DFT results

Within PBEsol, TaCu3Se3S (R3m) (+1.5% biaxial strain in the (11-20) plane, other dimensions held) is found to have a theoretical band gap of 1.6 eV.
InTiN2 (P4/mmm) was studied in PBEsol, where its theoretical band gap equals 0.0 eV.
NiPdGe2 (Pmn2_1) (+2.4% uniaxial strain along [010], other dimensions held) was studied in PBE, where its theoretical band gap equals 0.0 eV.
Within PBE+D3(BJ), Sn3S2Se4 (P-3m1) (P-3m1 order with 17% unlike pairs) is found to have a theoretical band gap of 0.6 eV.
Within r²SCAN, Al4NPSb2 (R3m) (at 0.5 GPa) is found to have a theoretical band gap of 0.0 eV.
TiSO5 (Pnma) (+3% shear strain between [100] and [001]) was studied in HSE06, where its theoretical band gap equals 3.6 eV.
Within PBEsol, Al4GaP5 (R3m) (+3% biaxial strain in the (0001) plane, other dimensions held) is found to have a theoretical band gap of 1.4 eV.
Within r²SCAN, Al2BiLaO6 (P4_2/mcm) is found to have a theoretical band gap of 3.4 eV.
Na2GeO3 (Cmc2_1) was studied in HSE06@PBE, where its theoretical band gap equals 4.8 eV.
Within HSEsol, rock salt LaN (Fm-3m) is found to have a theoretical band gap of 0.7 eV.
PbSe (Pm-3m) was studied in rVV10, where its theoretical band gap equals 0.0 eV. Experimentally, PbSe (cubic, Fm-3m) has a band gap of 0.28 eV.
CdZnB4H16 (Cmm2) was studied in HSE06, where its theoretical band gap equals 5.0 eV.
ZrHf2GeSi2N8 (C2) (+1% uniaxial strain along [010]) was studied in vdW-DF-cx, where its theoretical band gap equals 1.7 eV.
MgH2 (Pnma) was studied in LDA, where its theoretical band gap equals 1.6 eV.
Sn2CdMgO6 (R3) (-1.5% biaxial strain in the (11-20) plane) was studied in PBEsol, where its theoretical band gap equals 1.5 eV.
Within GW (G0W0@PBE), GeSi3 (R3m) (-1% biaxial strain in the (0001) plane) is found to have a theoretical band gap of 1.0 eV.
Hf4SSe7 (Cm) (+2.4% biaxial strain in the (100) plane) was studied in PBE0@PBE, where its theoretical band gap equals 1.9 eV.
MnCuO2 (P4/mmm) was studied in PBEsol, where its theoretical band gap equals 0.0 eV.
Within revTPSS, Zn2Hg2PbS5 (Imm2) is found to have a theoretical band gap of 1.1 eV.
Within PBEsol+D3(BJ), GaInTe2 (P-6m2) (remark: doubtful: the gap is so narrow that the bands may be crossed or inverted) is found to have a theoretical band gap of 0.0 eV.
MgY2P2Br2 (R3m) was studied in PBE, where its theoretical band gap equals 1.2 eV.
Within HSE06@PBE, AgKBr2 (P-3m1) is found to have a theoretical band gap of 3.6 eV.
Within HSE06@PBE, B6N5P (P-62m) is found to have a theoretical band gap of 1.9 eV.
Mg2NaKAs2 (P4mm) (+3% biaxial strain in the (100) plane) was studied in PBEsol, where its theoretical band gap equals 0.7 eV.
Within HSE06, ScTaO4 (Cmmm) (-1% biaxial strain in the (100) plane) is found to have a theoretical band gap of 4.1 eV.
Within LDA, MgCdTe2 (P3m1) is found to have a theoretical band gap of 1.3 eV.
orthorhombic SiS2 (Ibam) was studied in GW (G0W0@PBE), where its theoretical band gap equals 4.5 eV.
Within PBE, GeO2 (Fm-3m) is found to have a theoretical band gap of 0.0 eV. Experiment gives GeO2 (rutile, P42/mnm) a band gap of 4.6 eV.
Within PBE0, sphalerite ZnSe is found to have a theoretical band gap of 3.1 eV. In experiments on it, the band gap is 2.7 eV (zincblende, 298 K).
TiO2 (P3_221) was studied in PBE0, where its theoretical band gap equals 5.6 eV. Experimentally, TiO2 (anatase, I41/amd) has a band gap of 3.2 eV (bulk value).
Within PBEsol, B1 NaCl (+2% uniaxial strain along [001]) is found to have a theoretical band gap of 5.0 eV. In the lab, unstrained NaCl (NaCl structure, Fm-3m) shows a band gap of 8.6 eV.
Within PBEsol, Sn4Te3Se (R3m) is found to have a theoretical band gap of 0.0 eV.